Simulation summary

Compound; System; Theory; Remark; Change in slab spin moment due to the molecular overlayer (ferromagnetic state) [μB per molecule]
bare Ni(111) substrate; ordered monolayer of the phosphonic acid C11H25O3P (R-PO(OH)2 → RPO3H* + ½ H2, R = undecyl), 4.81 molecules/nm², 1 per cell; BEEF-vdW on rev-vdW-DF2 geometries; "not checked against measurements; uncertain by about 0.2 μB"; 0.2